Q: What does r2SCAN meta-GGA give for TaFe2Pt8 in No. 12?
A: The magnetisation is 0.56 T and the spin polarisation at Fermi level is 0.0 %.